Calculated properties

r2SCAN ΔSCF on r2SCAN+rVV10 geometries run on low-cristobalite SiO2 (101) facet terminated by single silanols at 4.9/nm², O atom (in C9H17N2O3Zr; bonded to O and C; accepting an H bond from O) of the adsorbed product of the step O-Zr(C5H5)(NMe2)2* + O3 → O-Zr(C5H5)(NMe2)(NMeCH2-OOOH)* (earlier: ZrCp(NMe2)3 binds at O-H and loses NMe2 as HNMe2), coverage 0.61 × 10¹⁴ cm⁻² (remark: its lab check passed, but had no case like this; the product may have lower forms; less sure, as electrons probably drifted into a level that the hole pulls down) finished: O 1s binding energy (referenced to the vacuum level of the adsorbate-free surface, calibrated to one measured line) = 539.16 eV, binding energy offset of the oxygen 1s photoemission peak from the substrate's own peak = 1.18 eV, final-state (screening) contribution to the O 1s binding energy shift from the substrate line = -0.78 eV
PBEsol ΔSCF on r2SCAN+rVV10 geometries run on bare amorphous HfO2, surface O atom (bonded to H and 2 Hf; donating an H bond to O; 0.5 Å below the adsorbate-free surface's top heavy atom) beside reacted acetic acid (split into C2H3O2 (on Hf) and H (on O)), coverage 0.84 per nm² (remark: its lab check passed, but had no case like this; one small patch, and a learned potential made the glass; other products may be lower) finished: O 1s binding energy (referenced to the vacuum level of the adsorbate-free surface, calibrated to one measured line) = 536.45 eV, binding energy offset of the oxygen 1s photoemission peak from the substrate's own peak = 0.68 eV